Crystal & Method & Result \\
\hline
gaseous BiH2(OH) & PBE0-D3(BJ) & Bi-H bond length (central atom to ligand) 1.801 Å; Bi-O bond length (central atom to ligand) 2.073 Å; IAO atomic charge at the Bi center 0.74 e; q(Bi) of the central atom from Bader analysis 1.21 e \\
gaseous BiHMe2 & PBE0-D3(BJ) & Bi-H bond length (central atom to ligand) 1.794 Å; Bi-C bond length (central atom to ligand) 2.252 Å; IAO atomic charge at the Bi center 0.58 e; q(Bi) of the central atom from Bader analysis 0.91 e \\
gaseous BiH2Cl & PBE0-D3(BJ) & Bi-H bond length (central atom to ligand) 1.791 Å; Bi-Cl bond length (central atom to ligand) 2.449 Å; IAO atomic charge at the Bi center 0.62 e; q(Bi) of the central atom from Bader analysis 1.10 e \\
gaseous BiH2(iPr) & PBE0-D3(BJ) & Bi-H bond length (central atom to ligand) 1.789 Å; Bi-C bond length (central atom to ligand) 2.280 Å; IAO atomic charge at the Bi center 0.38 e; q(Bi) of the central atom from Bader analysis 0.83 e \\